Calculated properties

Task: estimate the HSE06 result for YInSc2Te2 [P4mm] (+0.8% biaxial strain in the (001) plane).
Answer: mean atomic volume 26.7 Å^3/atom

Q: What does r2SCAN give for NaCa2AgBr6 [R3, #146]?
A: The static k value is 7.1.